Computed values

protolytic elimination of HBr from ScH2Br + H2 to form ScH3 in the gas phase by ωB97X-D3(BJ) → internuclear separation of the reacting Sc–Br bond in the first reactant 2.44 angstrom, Mayer bond index for the Sc-Br bond that reacts in the first reactant 1.01, Sc Hirshfeld charge (first reactant) 0.69 e, reacting H–H bond distance in reactant 2 0.76 angstrom, Mayer bond order (MBO) of the second reactant's reacting H–H bond 1.00